DFT (r2SCAN) run on ordered Mg0.2Cd0.8O in P3m1 finished: electron density-of-states effective mass = 0.16 mₑ, hole density-of-states effective mass = 2.56 mₑ, closest approach in energy of the next band to the lowest conduction band in the vicinity of the CBM = 0.45 eV, electron effective mass in the lightest direction = 0.15 mₑ, electron effective mass in the heaviest direction = 0.33 mₑ, abs(Ec↑ − Ec↓) = 0.00 eV
r2SCAN+rVV10 run on Al2Si2O7 in C2/c finished: electron density-of-states effective mass = 0.44 mₑ, hole density-of-states effective mass = 5.85 mₑ, closest approach in energy of the next band to the lowest conduction band in the vicinity of the CBM = 2.11 eV, electron effective mass in the lightest direction = 0.44 mₑ, electron effective mass in the heaviest direction = 0.45 mₑ, abs(Ec↑ − Ec↓) = 0.00 eV
r2SCAN+U, without spin-orbit coupling, at 300 K run on NiBi2O6 in P4_2/mnm finished: electron density-of-states effective mass = 0.58 mₑ, hole density-of-states effective mass = 13.94 mₑ
r2SCAN+rVV10 run on cubic WNa2O4 finished: electron density-of-states effective mass = 19.10 mₑ, hole density-of-states effective mass = 13.07 mₑ, closest approach in energy of the next band to the lowest conduction band in the vicinity of the CBM = 0.00 eV, electron effective mass in the lightest direction = 8.39 mₑ, electron effective mass in the heaviest direction = 8.39 mₑ, abs(Ec↑ − Ec↓) = 0.00 eV
DFT (r2SCAN) run on ordered Cd0.8Zn0.2S in R3m finished: electron density-of-states effective mass = 0.17 mₑ, hole density-of-states effective mass = 1.88 mₑ, closest approach in energy of the next band to the lowest conduction band in the vicinity of the CBM = 0.99 eV, electron effective mass in the lightest direction = 0.17 mₑ, electron effective mass in the heaviest direction = 0.17 mₑ, abs(Ec↑ − Ec↓) = 0.00 eV
a calculation of effective masses (r2SCAN on HSE06's structure, without spin-orbit coupling) run on SnCa2O4 in Pbam finished: electron density-of-states effective mass = 0.40 mₑ, hole density-of-states effective mass = 6.74 mₑ, ⟨mh*⟩ = 3.07 mₑ, closest approach in energy of the next band to the lowest conduction band in the vicinity of the CBM = 1.30 eV, electron effective mass in the lightest direction = 0.33 mₑ, electron effective mass in the heaviest direction = 0.47 mₑ
DFT (r2SCAN) run on Cs2SiS3 in C2/m finished: electron density-of-states effective mass = 1.85 mₑ, hole density-of-states effective mass = 11.18 mₑ, closest approach in energy of the next band to the lowest conduction band in the vicinity of the CBM = 0.40 eV, electron effective mass in the lightest direction = 0.81 mₑ, electron effective mass in the heaviest direction = 2.82 mₑ, abs(Ec↑ − Ec↓) = 0.00 eV
r2SCAN+rVV10 run on Zn2CdO3 in Cc finished: electron density-of-states effective mass = 0.12 mₑ, hole density-of-states effective mass = 2.77 mₑ, closest approach in energy of the next band to the lowest conduction band in the vicinity of the CBM = 4.56 eV, electron effective mass in the lightest direction = 0.13 mₑ, electron effective mass in the heaviest direction = 0.14 mₑ, abs(Ec↑ − Ec↓) = 0.00 eV